DFT results

With rSCAN, we obtain for CoAuIn4 [No. 166] (+2.4% equibiaxial strain in (10-10)) a DOS within ~0.2 eV of E_F of 0.576 states/eV per atom, a strain energy of 8.980 meV per atom and a mean in-plane stress (negative in compression) of 2.777 GPa.
With GGA-PBE, we obtain for CsCl-type VRu (remark: doubtful: it includes the strain energy of another functional's geometry) a ΔE_f of -0.21 eV per atom.
With HSE06@PBE, we obtain for HfZrO4 [No. 50] a computed minimum vertical band gap of 6.348 eV.
Calculations on ThGeSe [No. 139] with PET-MAD-S 1.6 (machine-learned potential) yield an elastic stiffness coefficient c44 of 61.11 GPa, a Poisson's ratio (Hill) of 0.248, a longitudinal acoustic velocity (polycrystalline average) of 4.324 km/s, a S-wave velocity of the polycrystalline material of 2.504 km/s and a Debye temperature (elastic) of 285.8 K.
With GGA-PBEsol, we obtain for Sr3HfTi2O9 [No. 123] (uniaxial ε_[001] = +2.4%, ε_⊥ = 0) an electron effective mass of 0.61 m_e.
Calculations on CdSnO3 [C2/m] with PBE+D3 (remark: doubtful: it includes the strain energy of another functional's geometry) yield a ΔE_f of -1.33 eV per atom.
With PBE+D3(BJ), we obtain for MgZnO2 [No. 166] a ΔE_f of -2.20 eV per atom.
Calculations on a sheet of Pt4Tl2Bi3Cl3 with vdW-DF-cx (remark: doubtful) yield an IP of 5.20 eV.
Calculations on HfZrIr6B [P4mm] with SevenNet-0 (machine-learned potential) yield a ΔE_f of -0.74 eV per atom.
Calculations on Zr2NTe [No. 25] with SevenNet-l3i5 (machine-learned potential) yield a ΔE_f of -0.88 eV per atom.
Calculations on Mg4Zn3O7 [No. 166] (+2.4% equibiaxial strain in (0001)) with rigid-ion Morse (force field) yield a strain energy of 11.52 meV per atom and a mean in-plane stress (negative in compression) of 7.920 GPa.
With LDA, we obtain for ScGe2SbTe5 [No. 156] (remark: doubtful: the gap is so narrow that the bands may be inverted) an electron effective mass of 0.19 m_e.